Simulation summary

Ba<sub>2</sub>CuAgCd<sub>2</sub>S<sub>5</sub> (space group #8) by PBEsol (remark: without LO-TO splitting) -> highest zone-center phonon frequency 300 cm-1
RuRhZnSn (space group #216) by PBEsol (remark: doubtful: differences from other cells or methods may come from unequal k-meshes, smearings or other settings) -> shear modulus (Hill average) 93.21 GPa, Young's modulus (Hill average) 242.5 GPa, elastic constant C11 303.8 GPa, elastic constant C12 152.8 GPa, elastic constant C44 107.3 GPa